| crystal | symmetry | system | measured | theory | remark | result |
|---|---|---|---|---|---|---|
| TaCu | - | (101) film, about 10 Å thick ({221} on the underlying cubic axes), with Ag for the outermost Cu | - | DFT-r2SCAN | - | work function 4.50 eV |
| (1 1 0) AuAl8 surface | I4/mmm | 12.0 Å film | - | GAM | - | surface energy per unit area 1.89 J m⁻² |
| SrPd6Si4 | P-6m2 | neutral interstitial oxygen atom, 33-atom cell | - | DFT-PBEsol | - | D(E) averaged from about 0.4 eV below to about 0.4 eV above E_F 0.368 states/eV per atom |
| Fe4CoPd2Ni | P4/mmm | - | - | N12 | - | magnetic moment 1.64 μB per atom |
| zinc-blende BePo | - | neutral interstitial hydrogen atom, 32-atom cell | - | DFT-PBEsol | - | total spin moment per cell 1 Bohr magnetons; largest single-site spin moment (m_max) 0.503 Bohr magnetons |
| Ag2HgSnSe2Te2 | Fmm2 | cadmium substitutional on mercury, 1 in 4 | - | PET-MAD-S 1.6 (machine-learned potential) | - | energy of substitution -0.87 eV |
| (10-10) BaMgCu2 surface | P63/mmc | 7.8 Å film | - | SOGGA | doubtful: it includes the strain energy of another functional's geometry | surface energy per unit area 0.99 J m⁻² |
| MnS5F | P1 | sheet, 1 layer | - | rVV10 | - | magnetic moment 0.50 μB per atom |
| (0 1 0) IrSn4 surface | Ccce | 17.2 Å film | - | vdW-DF-cx | doubtful | D(E) averaged from about 0.2 eV below to about 0.2 eV above E_F 0.341 states/eV per atom |
| In7N2PAs4 | Imm2 | neutral nitrogen vacancy (site 1 of 2), 28-atom cell, from the pure elements | - | DFT-PBEsol | - | formation enthalpy 0.07 eV |
| (1 0 0) RbLi2F3 surface | Immm | 7.7 Å film | - | SevenNet-l3i5 (machine-learned potential) | - | surface energy per unit area 0.37 J m⁻² |
| (0 1 0) MgIn3Sn2 surface | Cmmm | 14.3 Å film | - | DFT-PBEsol | doubtful | D(E) averaged from about 0.2 eV below to about 0.2 eV above E_F 0.517 states/eV per atom |
| Fe4Co4SiGe3 | Pm | - | - | PET-OMat-S (machine-learned potential) | - | bulk modulus K 160 GPa |
| (11-20) SrHfP2 surface | R3m | 11.5 Å film | - | r2SCAN+SOC | - | ionization energy 3.43 eV |
| Sr4RhAg2 | - | (110) film, about 13 Å thick (on the ordered crystal's own axes) | - | DFT-PBEsol | - | work function 2.64 eV |
| NbV2W9 | Immm | - | - | SOGGA11 | - | D(E) averaged from about 0.4 eV below to about 0.4 eV above E_F 0.474 states/eV per atom |
| PtS | P42/m | sodium substitutional on platinum (site 1 of 3), 1 in 16 | undoped PtS (tetragonal, B17, P42/mmc): optical gap 0.8 eV (polycrystal) | DFT-HSE06 | - | calculated maximum gap around the Fermi energy 0.849 eV; calculated E_gap (HOMO-LUMO) 0.000 eV |
| KCuF3 | Pm-3m | lithium substitutional on copper, 1 in 7 | - | DFT-PBEsol | - | energy of substitution -2.84 eV |
| Y3Cu8Ga | Cm | - | - | BEEF-vdW | - | D(E) averaged from about 0.4 eV below to about 0.4 eV above E_F 0.552 states/eV per atom |
| PtPdZn4 | C2/m | (100) surface, 8.1 Å film | - | DFT-HSE06 | - | calculated bandgap energy 0.00 eV |
| (0 1 0) Ca3Al2Si2 surface | Immm | 11.1 Å film | - | DFT-r2SCAN | - | surface energy per unit area 1.01 J m⁻² |
| LiTl2TiCl6 | - | (10-10) film, about 12 Å thick (on the ordered crystal's own axes), with I for the outermost Cl | - | DFT-HSE06 | - | largest single-site spin moment (m_max) 0.847 Bohr magnetons |
| Y4ScCu5 | P4/mmm | (110) surface, 9.6 Å film | - | HSE12s | - | work function 3.25 eV |
| YSc7N8 | Fm-3m | neutral nitrogen vacancy (next to 6 Sc), 32-atom cell, from the pure elements | - | DFT-PBEsol | doubtful | formation enthalpy 3.35 eV |